DFT results

α-In2Se3-type monolayer of AlInSe2Te with Se-Al-Te-In-Se stacking from the bottom, coherent reversal at constant lattice from tetrahedral-bottom, octahedral-top, s = all-atom path length, polar form with tetrahedral site at bottom
functional: r²SCAN+rVV10
remark: not checked against measurements
height of the central anion above the average metal height at s = 2.68 Å: -0.13 Å
height of the central anion above the average metal height at s = 3.1 Å: -0.23 Å
height of the central anion above the average metal height at s = 3.51 Å: -0.32 Å
height of the central anion above the average metal height at s = 3.89 Å: -0.40 Å
height of the central anion above the average metal height at s = 4.28 Å: -0.46 Å
height of the central anion above the average metal height at s = 4.66 Å: -0.50 Å